DFT results

[PET-OMAD-S (machine-learned potential)] tetragonal AlO₂SY in P4mm: shear modulus (Hill average) = 60.12 GPa, Young's modulus (Hill average) = 154.2 GPa, elastic constant C11 = 241.0 GPa, elastic constant C12 = 110.5 GPa, elastic constant C13 = 58.86 GPa, elastic constant C33 = 162.3 GPa
[r2SCAN+SOC] TaSiP in P4/nmm, on the lattice of TaSiAs: density of states within about 0.2 eV of the Fermi level = 0.241 states/eV per atom
[PBEsol] tetragonal CuGe₂LaZn in I-4m2: formation energy = -0.5 eV per atom
[HSE06] Cs2Ag2SeTe in P4mm: calculated band gap = 1.7 eV
[r2SCAN] trigonal barium disilicide: density of states within about 0.2 eV of the Fermi level = 0.287 states/eV per atom, mean Fermi velocity = 5.720 10⁵ m/s, Drude plasma energy (mean over directions) = 3.409 eV, Drude plasma energy (in the basal plane) = 3.620 eV, Drude plasma energy (along c) = 2.941 eV, resistivity times mean free path, ρλ (mean over directions) = 28.00 10⁻¹⁶ Ω m²
[HSE06] half-Heusler PdSbSc: lowest optical phonon at the zone centre (negative if imaginary) = 172.2 cm⁻¹
[PBEsol] Rb2HfCl2I4 in C2/m, +1% uniaxial strain along [100], other dimensions held (remark: without LO-TO splitting): highest zone-center phonon frequency = 289 cm⁻¹
[r2SCAN+rVV10] trigonal MoSe₃TeZr in P3m1, at 2 GPa: change in volume = -4.737 %
[r2SCAN] rhombohedral BrCl₂Na in R-3m (remark: doubtful: it relaxed to a cell whose proportions differ from the given one's by over 8%; without LO-TO splitting): highest zone-center phonon frequency = 278 cm⁻¹
[PBEsol] hexagonal AgAl₂AuO₄ in P-6m2: lowest optical phonon at the zone centre (negative if imaginary) = 59.84 cm⁻¹, mean electronic relative permittivity = 7.355, mean lattice thermal conductivity at 300 K = 36.19 W/(m K), lattice thermal conductivity across the c axis at 300 K = 41.88 W/(m K), lattice thermal conductivity along the c axis at 300 K = 24.81 W/(m K), mean lattice thermal conductivity at 300 K with a single isotope of each element = 36.42 W/(m K)
[HSE06] tetragonal AlCu₂Rh in P4/mmm (remark: doubtful: it includes the strain energy of another functional's geometry): formation energy = -0.5 eV per atom
[r2SCAN+rVV10] Au2Tl2I3Br5 in P1: density = 6.318 g/cm³, mean distance to the nearest neighbour = 2.657 Å, lattice constant a = 7.850 Å, lattice constant b = 7.910 Å, lattice constant c = 8.461 Å, mean distance from Br to its nearest neighbour = 2.473 Å